Computed values

## Ge [P63/mmc], interstitial He at the I3 (T2) stacking fault on (0001), charge 0
r2SCAN (VASP) results
Bader partial charge of helium at the most energetically favourable position within or adjacent to the fault: -0.1 e
minimum He–Ge separation for the most stable site at or adjacent to the fault: 2.658 Å
Bader charge of He far from the fault: -0.1 e
minimum He–Ge distance far from the fault plane: 2.657 Å
ΔV$_{rel}$ at a site remote from the fault plane: 3.2 Å3

## SrTiO$_3$ (perovskite, 4 f.u. cell, 1 La in place of Sr, 1 Al in place of Ti), lowest arrangement found, (001) film clamped to the lattice of SrMoO3, space group P1, pseudocubic axes a ≤ b
PBEsol on r2SCAN+rVV10 geometries results
remark: not checked against measurements; for one orientation of the dopants
average strontium Born charge along a: 2.61 e
site-averaged b-axis Born effective charge of strontium: 2.59 e
⟨Z*$_{cc}$⟩ of Sr: 2.57 e
average lanthanum Born charge along a: 4.33 e
site-averaged b-axis Born effective charge of lanthanum: 4.25 e
⟨Z*$_{cc}$⟩ of La: 4.10 e

## amorphous oxide of In and Ga in the atomic ratio 1:2, Ga atom (with a share of the trapped electrons; neighbours O at 1.86, 1.87 and 1.90 Å; nearest metal Ga at 2.42 Å; 2.09 Å from the defect) at an O vacancy (charge 0; the missing O was bonded to 4 Ga; nearest metals Ga at 1.8 Å, Ga at 2.1 Å, Ga at 2.3 Å, Ga at 2.3 Å and Ga at 3.2 Å)
r²SCAN results
remark: a learned potential made the glass
increase in s-electron count within the atomic sphere relative to the same atom without the defect: 0.06

## 2L PtS$_2$ with antiparallel AbC-AcB stacking order, out-of-plane pressure of 8 GPa, stacking labeled bottom to top, anions in uppercase
optB86b-vdW results
remark: not checked against measurements
theoretical band gap: 0.80 eV

## zinc-blende AlAs [F-43m], Co on Al's site, charge -1, 3 unpaired electrons, no free-carrier scattering
r2SCAN + T-matrix and Boltzmann transport results
remark: this method missed its lab check on dopants that give free carriers; the defect's scattering is probably a little low; leaves out scattering by the defect's spin or reorientation
phonon thermal conductivity at 300 K and a defect density of 1 × 10¹⁷ cm⁻³: 100 W/m·K
k$_L$ (300 K, defect conc. 1e18 cm⁻³): 99.6 W/m·K
phonon thermal conductivity at 300 K and a defect density of 1 × 10¹⁹ cm⁻³: 92.3 W/m·K
κ$_{ph}$ (T = 300 K, N$_{def}$ = 1 × 10²⁰ cm⁻³): 60.6 W/m·K
lattice thermal conductivity (LTC) with 1 × 10^21 defects/cm^3 at T = 300 K: 25.0 W/m·K

## Si$_{0.5}$Ge$_{0.5}$(100) with Si–OH and Ge–H on every dimer, alternating sides along the dimer row, C atom (in C5H8O2; bonded to O and 2 C) of reacted acetylacetone (enol) (inserted into a surface Ge-Si bond), surface coverage 0.82 nm⁻²
HSE06 ΔSCF on r2SCAN+rVV10 geometries results
remark: not checked against measurements; one random arrangement of the alloy; other products may be lower; less sure, as electrons probably drifted into a level that the hole pulls down
shift in carbon 1s binding energy from that of carbon bonded to O and 2 C in gaseous acetylacetone at heavy-atom distances of 1.31, 1.38 and 1.49 Å: -2.28 eV

## gaseous HCHO, name: formaldehyde
binary-encounter-Bethe (BEB) theory on Hartree-Fock orbitals with an ωB97M-V threshold results
remark: not checked against measurements
incident electron energy at maximum ionization cross section: 90 eV

## α-quartz SiO$_2$(0001) surface with 9.7 geminal OH groups per nm², etch step (*O)2SiF2 + H2(g) → (*O)SiHF2 + *OH (H2 breaking the Si-O back bond), 1.44 nm² supercell
r2SCAN+rVV10 results
outward dipole moment of the cell with the products adsorbed, relative to the unreacted surface: 0.08 e Å

## gas-phase ion-pair formation e⁻ + Mo(NtBu)(NMe2)2 → Mo(NMe2)2⁻ + NtBu⁺ (rearranged) + e⁻
B2GP-PLYP-D3(BJ)//ωB97X-D3(BJ) results
remark: not checked against measurements; the double hybrid and the other functionals disagree; a ground state's spin is unsure; spin-contaminated
thermodynamic threshold energy at 0 K: 10.79 eV

## Si–O bond scission in aqueous Si(OSiH$_3$)F$_2$-OSiH$_3$, a molecular model of SiO$_2$, by H2O with the aid of H$_3$PO$_4$, associative attack at 1 molar etchant, with 3 more water molecules included explicitly
ωB97M-V/SMD//B3LYP-D4 results
remark: this method missed its lab check
electronic energy ΔE of the prereaction complex referenced to the free reactants: -47.7 kJ mol⁻¹
E$_{el}$(TS1, Si-O formation) − E$_{el}$(separated reactants): -24.5 kJ mol⁻¹
relative electronic energy of the first intermediate (adduct, separated reactants = 0): -33.1 kJ mol⁻¹
electronic energy of the second saddle point (H transfer) relative to the separated-reactant asymptote: -19.0 kJ mol⁻¹
electronic energy of the addition intermediate Int2 relative to the separated-reactant asymptote: -30.9 kJ mol⁻¹
electronic energy of the hydrogen-transfer transition state (TS3) referenced to the infinitely separated reactants: -11.6 kJ mol⁻¹

## Si dangling bond back-bonded to two N and one O near the Si$_2$N$_2$O/Si(001) interface, 3.4 Å into the amorphous Si2N2O from interface 2, total charge 0, reaction: Si-H + H′2 → Si-H′ + HH′
HSE06 results
remark: one path at one site in one model; not checked against measurements
activation energy of the forward reaction: 2.41 eV
E$_{TS}$ − E$_{FS}$: 2.41 eV
energy of the final state relative to the initial state: 0.00 eV

## an extra Sn atom in amorphous Si3N4, mean over cells' lowest sites
r2SCAN+rVV10 on r2SCAN geometries results
remark: not checked against measurements; a learned potential made the glass; the guest binds to a flaw of the glass in some cells; a charge between them is left out, as it didn't stay on the guest
trap level E$_t$ − E$_v$ (2+/0): 1.42 eV

## an O vacancy near the interface of monoclinic HfO2(001) on amorphous SiO2, 1.5 Å into the monoclinic HfO2 from interface 1, total charge +1, reaction: H in the O vacancy → the vacancy + H on a nearby anion
r2SCAN + harmonic transition-state theory results
remark: one path at one site in one model; only H's modes are counted; no tunnelling; not checked against measurements
forward H/D kinetic isotope effect at 125 °C: 1.5
forward H/D kinetic isotope effect at 400 °C: 1.4
factor by which the reverse reaction is faster with hydrogen than with deuterium at 125 °C: 4.8
factor by which the reverse reaction is faster with hydrogen than with deuterium at 400 °C: 2.7

## Si(110) with a monolayer of H (one on each outermost Si atom), etch step (*Si)(*SiH)2SiH + HBr(g) → (*SiH)2SiHBr + *SiH (HBr breaking the Si-Si back bond), 1.25 nm² supercell
transition-state theory on HSE06-D3(BJ)//r2SCAN+rVV10 with a CCSD(T) cluster correction results
remark: r2SCAN+rVV10 missed its lab check on barriers
log base 10 of the number of barrier crossings per second per open site from the gas at 25 °C and 1 Torr: -34.3
log base 10 of the number of barrier crossings per second per open site from the gas at 250 °C and 1 Torr: -18.3
log base 10 of the number of barrier crossings per second per open site from the gas at 600 °C and 1 Torr: -9.6
log10 k (k in s⁻¹, reaction from the adsorbed state, 25 °C): -27.3
log10 k (k in s⁻¹, reaction from the adsorbed state, 250 °C): -10.4

## theta-CuAl2 [I4/mcm], In on Al's site
r²SCAN results
remark: not checked against measurements
P$_{min}$, lowest principal value of the elastic dipole tensor P$_{ij}$ (P > 0 for expansion): 5.1 eV
second-largest principal component of the elastic dipole tensor (positive if the defect expands the lattice): 5.4 eV
largest eigenvalue of the defect force-dipole tensor (positive when the defect expands the lattice): 6.1 eV

## clean Co(0001), surface Co atom (bonded to 9 Co, and to N of the adsorbate; 0.2 Å above the adsorbate-free surface's top heavy atom; one of 2 alike) beside intact adsorbed SiMe2(NMe2)2, surface coverage 1.19 nm⁻²
r2SCAN ΔSCF on r2SCAN+rVV10 geometries results
remark: its lab check passed, but had no case like this; about the mean of a spin-split line
cobalt 2p3/2 core-electron binding energy shift (ΔCEBE) from the same level in the substrate: -0.13 eV
Co 2p3/2 BE shift from the substrate line (initial-state part only): -0.20 eV
final-state term of ΔE$_B$(Co 2p3/2) relative to the substrate peak: 0.07 eV